Within r²SCAN+rVV10, Sr-doped monoclinic Hf0.5Zr0.5O2 (P21/c) with Sr on 3.12% of cation sites and charge-compensating vacancies on 1.56% of O sites (clamped to the polar phase's (001) plane at +3% biaxial strain, in its own lowest orientation, one quasi-random Zr16Hf15SrO63 cell) is found to have an effective number of nearest neighbors of Sr of 5.7, an average bond length l_av of Sr of 2.399 Å, an effective number of nearest neighbors of Hf of 6.5, an average bond length l_av of Hf of 2.127 Å, an effective number of nearest neighbors of Zr of 6.5 and an average bond length l_av of Zr of 2.143 Å.